B3LYP-D4/C-PCM with no outer waters predicts that the neutral complex [Ce(C3H2O4)(OH)(H2O)6] in water (dodecahedral, doublet, ligand bound by 1 carboxyl O; ligand, in any protonation state: malonate) has a d(Ce–O_carboxyl) of 2.425 Å, a bond length R(Ce–OH) of 2.256 Å, a d_min(Ce–OH2) of 2.626 Å and a d_max(Ce–OH2) of 2.702 Å.